DFT results

[r2SCAN+rVV10] KSr₂NpBr₈ [P2/m, No. 10]: Np–Br nearest-neighbor distance = 2.88 Å, Sr–Br nearest-neighbor distance = 2.98 Å, K–Br nearest-neighbor distance = 3.12 Å
[DFT (r2SCAN)] ZrMo₃B₂C₂ [Amm2, No. 38]: interband ε2 at 0.5 eV = 41, interband ε2 at 0.75 eV = 51, interband ε2 at 1 eV = 48, interband ε2 at 1.25 eV = 36, interband ε2 at 1.5 eV = 27, interband ε2 at 2 eV = 21